| Compound | Case | Functional | Remark | Shortest nonbonded distance from adsorbate F to surface S [Å] | Largest change in Mo-F bond length on adsorption [Å] |
|---|---|---|---|---|---|
| MoF6(ads) on freestanding ML-MoS2 | undissociated, 0.72 molecules/nm² | r²SCAN+rVV10 | the gap nearly closes, so it's sensitive to the cell and method | 3.23 | 0.007 |